Simulation summary

Cr<sub>4</sub>GeC<sub>2</sub>As (#187), silicon at the carbon position (SiC), sublattice concentration 1/8
functional: HSE06
density of states within about 0.4 eV of the Fermi level: 0.206 states/eV per atom
spin polarisation near the Fermi level: 2.66 %
net spin moment of the cell: 44.12 μB
largest spin moment on one atom: 2.944 μB

HfFeP (#62)
functional: r2SCAN
volume: 13 Å³/atom

PbF3 (Fm-3m)
functional: LDA
calculated band gap: 1.2 eV

Pt<sub>3</sub>GeBi<sub>5</sub> (#157), (10-10) surface plane, 5.7 Å thick
functional: HSE06
work function: 4.1 eV

TiCrAl4Ga2 (P4/mmm)
functional: MACE-MPA-0 (machine-learned potential)
energy of mixing from TiCrAl6 and TiCrGa6 in the P4/mmm structure: -8.448 meV/atom

L12 titanium trialuminide, lead at the aluminum position (PbAl), sublattice concentration 1/24
functional: LDA
density of states within about 0.4 eV of the Fermi level: 0.582 states/eV per atom

Ge<sub>5</sub>Si<sub>5</sub>C<sub>2</sub> (#1), neutral interstitial lithium atom (Li<sub>i</sub>), calculated in a cell of 48 atoms
functional: r2SCAN
density of states within about 0.4 eV of the Fermi level: 0.103 states/eV per atom

Ge<sub>4</sub>TeSe<sub>3</sub> (#221)
functional: LDA
formation energy: -0.2 eV/atom

Mg<sub>5</sub>CuZn<sub>4</sub> (#123), neutral vacant zinc site (VZn) (8-fold site), 40-atom supercell, elemental reference states
functional: PBEsol
formation energy: 0.4 eV

LaAuIn<sub>5</sub> (#123), neutral antisite lanthanum on the indium sublattice (LaIn) (12-fold site), calculated in a cell of 28 atoms
functional: HSE12s
density of states within about 0.4 eV of the Fermi level: 0.370 states/eV per atom

Al<sub>2</sub>Se<sub>2</sub>S<sub>3</sub> (#12)
functional: PBEsol+D3
hole mass (harmonic mean over directions): 0.415 m_e

Zr<sub>6</sub>CN<sub>4</sub>O (#5)
functional: r2SCAN
mean distance from C to its 6 nearest neighbours: 2.260 Å
mean distance from N to its 6 nearest neighbours: 2.300 Å

ScMg<sub>2</sub>Cu<sub>2</sub> (#2)
functional: r2SCAN
Poisson's ratio (Hill average): 0.323
longitudinal speed of sound in a polycrystal: 5.113 km/s
transverse speed of sound in a polycrystal: 2.617 km/s
elastic Debye temperature: 330.8 K

full-Heusler TiNi<sub>2</sub>Sn, tantalum at the titanium position (TaTi), sublattice concentration 1/8
functional: optPBE-vdW
substitution energy: 0.9 eV

V3PO7, (11-20) film, about 8 Å thick (on the ordered crystal's own axes)
functional: HISS
largest spin moment on one atom: 1.638 μB

Ru<sub>4</sub>Ni (#71), (010) surface plane, 7.4 Å thick
functional: HSE06
density of states within about 0.2 eV of the Fermi level: 0.916 states/eV per atom

Bi<sub>4</sub>As<sub>3</sub> (#166)
functional: BEEF-vdW
remark: doubtful
density of states within about 0.4 eV of the Fermi level: 0.531 states/eV per atom

FeIr<sub>2</sub>Rh (#139)
functional: r2SCAN
volume: 14 Å³/atom

CaZn<sub>2</sub>GaAl (#119), (100) surface plane, 6.1 Å thick
functional: r2SCAN
density of states within about 0.2 eV of the Fermi level: 0.529 states/eV per atom

HgAsP, thin film exposing the (11-20) face, thickness t ≈ 9 Å (ordered-cell indices), N substitution at the outermost P sites
functional: HSE06
calculated band gap: 0.8 eV

LaCoH<sub>6</sub> (#166), zirconium at the lanthanum position (ZrLa), sublattice concentration 1/4
functional: r2SCAN
remark: doubtful
net spin moment of the cell: 0.333 μB
largest spin moment on one atom: 0.105 μB

TiVInC (#186), (11-20) surface plane, 6.1 Å thick
functional: HSE06
density of states within about 0.2 eV of the Fermi level: 0.411 states/eV per atom

ilmenite-type nickel titanium oxide, cadmium at the nickel position (CdNi), sublattice concentration 1/8
functional: r2SCAN
remark: not the ground state
net spin moment of the cell: 14 μB
largest spin moment on one atom: 1.664 μB

Hf<sub>3</sub>Al<sub>2</sub> (#136)
functional: LDA
density of states within about 0.4 eV of the Fermi level: 0.946 states/eV per atom

BaMnCO<sub>3</sub>F<sub>2</sub> (#176), neutral vacant manganese site (VMn), calculated in a cell of 48 atoms
functional: GAM
calculated widest gap near the Fermi level: 1.849 eV
calculated gap between filled and empty levels: 0.000 eV

In<sub>5</sub>P<sub>2</sub>AsSb<sub>2</sub> (#8), neutral antisite indium on the phosphorus sublattice (InP), calculated in a cell of 30 atoms
functional: r2SCAN
mean outward shift of the defect site's first shell of neighbours: 0.155 Å
largest shift of a host atom: 0.262 Å

TiNbMoAl (#99), (110) surface plane, 4.6 Å thick
functional: PBEsol
surface energy: 2.3 J/m2

Ti5Al2C3 (R-3m), Si substituting for Al, 1 in 8
functional: PET-MAD-S 1.6 (machine-learned potential)
substitution energy: -0.2 eV

Ta2CSb2 (R-3m), sheet, 1 layer
functional: LDA
remark: doubtful
work function: 4.7 eV

Au<sub>6</sub>AgSn<sub>8</sub> (#148)
functional: r2SCAN
formation energy: 0.0 eV/atom

InGa<sub>2</sub>AlSe<sub>6</sub> (#15), (110) surface plane, 8.4 Å thick
functional: LDA
electron affinity: 4.8 eV

Mo<sub>2</sub>NiAl<sub>5</sub> (#123), rhenium at the molybdenum position (ReMo) (next to 12 Al), sublattice concentration 1/8
functional: BLYP
density of states within about 0.4 eV of the Fermi level: 0.642 states/eV per atom